{"formula": "Ge1 Ir6 Pb5", "sg": "R32", "xc": "GGA-PBEsol", "E_f [eV per atom]": 0.21}
{"formula": "Ag1 Ba2 Cu1 N1", "sg": "P4/mmm", "xc": "r²SCAN", "E_f [eV per atom]": -0.30}
{"formula": "As2 Ge1 Pb1", "sg": "I4̄2d", "xc": "DFT-LDA", "E_f [eV per atom]": 0.13}
{"formula": "Ca2CuPtN", "sg": "P4/mmm", "xc": "GGA-PBEsol", "E_f [eV per atom]": -0.63}
{"formula": "Ba1 Hg1 Se2", "sg": "Amm2", "xc": "r2SCAN+D3(BJ)+SOC", "E_f [eV per atom]": -1.38}
{"formula": "Be2 C3", "sg": "Pnnm", "xc": "r²SCAN", "E_f [eV per atom]": 0.24}
{"formula": "SiP (silicon phosphide)", "sg": "R3m", "xc": "HSE06+D3(BJ)", "remark": "doubtful: it includes the strain energy of another functional's geometry", "E_f [eV per atom]": -0.15, "measured": "SiP (Cmc21): formation enthalpy = -61.9 kJ/mol (298 K)"}
{"formula": "As2 Ca1 Cu2", "sg": "P3̄m1", "xc": "r²SCAN", "E_f [eV per atom]": -0.51}
{"formula": "Al1 Ca1 Rh1", "sg": "P6̄2m", "xc": "PET-MAD-S 1.6 (machine-learned potential)", "E_f [eV per atom]": -0.67}
{"formula": "Pd1 Ta1", "sg": "P4/nmm", "xc": "mBEEF", "E_f [eV per atom]": -0.39}
{"formula": "Cu1 Ga2 Pd1", "sg": "Fm3̄m", "xc": "AM05", "E_f [eV per atom]": -0.33}
{"formula": "ZnH4O2BrCl", "sg": "Cm", "xc": "HSE", "E_f [eV per atom]": -1.08}
{"formula": "Cu2 Mg1 Pt1", "sg": "P4/mmm", "xc": "GGA-PBEsol", "E_f [eV per atom]": -0.36}
{"formula": "Cs2 Ir1 Li1 O6", "sg": "Fm3̄m", "xc": "GGA-PBEsol", "E_f [eV per atom]": -1.09}
{"formula": "Al1 Ga2 N2 Sb1", "sg": "P3m1", "xc": "HSE", "E_f [eV per atom]": -0.47}
{"formula": "Ge1 Mg1 Zn1", "sg": "F4̄3m", "xc": "r²SCAN", "E_f [eV per atom]": -0.08}
{"formula": "Ag2HgGeS2Te2", "sg": "C2", "xc": "DFT-LDA", "E_f [eV per atom]": -0.17}
{"formula": "ordered GeS₀.₂Se₀.₆Te₀.₂", "sg": "R3m", "xc": "r²SCAN", "E_f [eV per atom]": -0.13}
{"formula": "Au2 Mo3 Ta1", "sg": "Amm2", "xc": "HSE", "E_f [eV per atom]": 0.11}
{"formula": "chalcopyrite MgSiAs2", "sg": "I-42d", "xc": "r2SCAN+rVV10", "E_f [eV per atom]": -0.41}
{"formula": "Sr2Ru4Ge2AsP", "sg": "Amm2", "xc": "GGA-PBEsol", "E_f [eV per atom]": -0.68}
{"formula": "ordered Hf₀.₅Zr₀.₅Se₅", "sg": "Amm2", "xc": "revTPSS", "remark": "doubtful: it includes the strain energy of another functional's geometry", "E_f [eV per atom]": -0.74}
{"formula": "ordered Mg₀.₄Cd₀.₂Zn₀.₄Se", "sg": "I4̄m2", "xc": "r²SCAN", "E_f [eV per atom]": -1.06}
{"formula": "Se5 Sn4 Sr1", "sg": "Immm", "xc": "LAK", "remark": "doubtful: it includes the strain energy of another functional's geometry", "E_f [eV per atom]": -0.68}